DFT results

Experiment gives Sn (I41/amd) a mean surface energy of 0.68 J/m² (solid at melting point). With DFT (LDA), we obtain for the (110) facet of white tin (elemental tin) (8.4 Å thick layer) (remark: doubtful: it includes the strain energy of another functional's geometry) a surface energy σ of 0.75 J/m^2. With PW91, we obtain for the CGeNbSi (11-20) surface (P3m1) (5.5 Å thick layer) (remark: doubtful: it includes the strain energy of another functional's geometry) a surface energy σ of 1.11 J/m^2. With DFT-PBE, we obtain for the NiPtSi2 (010) surface (Pmn2_1) (10.8 Å thick layer) a surface energy σ of 1.71 J/m^2. Calculations on the (11-20) surface of In2CS (R3m) (3.8 Å film) with DFT-PBEsol yield a surface energy σ of 0.73 J/m^2. Calculations on the ordered Mg0.5Cd0.5S (11-20) surface (P3m1) (6.1 Å thick layer) with PET-OMAD-S (machine-learned potential) yield a surface energy σ of 0.50 J/m^2. Calculations on the ordered AlP0.5As0.5 (11-20) surface (R3m) (13.8 Å thick layer) with PW91 (remark: doubtful: it includes the strain energy of another functional's geometry) yield a surface energy σ of 0.84 J/m^2. With PBE+D3, we obtain for the (010) surface of GeSiO4 (Cmmm) (12.3 Å film) (remark: doubtful: it includes the strain energy of another functional's geometry) a surface energy σ of 1.22 J/m^2. With DFT-PBEsol, we obtain for the GeLi (110) surface (I4_1/a) (7.0 Å thick layer) (remark: doubtful: it includes the strain energy of another functional's geometry) a surface energy σ of 0.63 J/m^2. With EAM (force field), we obtain for the L10 AuPd (110) surface (10.0 Å thick layer) a surface energy σ of 1.32 J/m^2. Calculations on the (10-11) surface of PdIr (R-3m) (9.4 Å film) with PET-MAD-S 1.6 (machine-learned potential) yield a surface energy σ of 2.16 J/m^2. With DFT-PBEsol, we obtain for the Cl3CsLi2 (110) surface (Cmcm) (7.3 Å thick layer) a surface energy σ of 0.09 J/m^2. With DFT-PBE, we obtain for the (010) surface of Fe4Ni (Fmmm) (8.0 Å film) a surface energy σ of 2.25 J/m^2. With r2SCAN+rVV10, we obtain for the B2CoNi (100) surface (Pmn2_1) (4.5 Å thick layer) (remark: doubtful: it includes the strain energy of another functional's geometry) a surface energy σ of 3.29 J/m^2. With PBEsol+D3(BJ), we obtain for the ordered Mg0.8Zn0.2O (001) surface (Immm) (22.1 Å thick layer) a surface energy σ of 3.06 J/m^2. Calculations on the Pb3Se2Te (010) surface (C2/c) (13.2 Å thick layer) with rev-vdW-DF2 (remark: doubtful: it includes the strain energy of another functional's geometry) yield a surface energy σ of 0.46 J/m^2. Calculations on the alpha-molybdenum digermanide (100) surface (9.5 Å thick layer) with PET-MAD-S 1.6 (machine-learned potential) yield a surface energy σ of 1.73 J/m^2.